Simulation summary

Compound; Symmetry; System; Theory; Remark; Unit-cell parameter a [Å]; b [Å]; c-axis length [Å]; Average bond length at the dopant site (4 nearest neighbors) [Å]; ΔV_atom/V_atom [%]
triclinic TaV₂MoO₆; P1, triclinic; N substituting for O (N_O) (site 2 of 2), 1 in 18; r2SCAN meta-GGA; doubtful; 5.107; 5.111; 5.679; 2.017; -0.320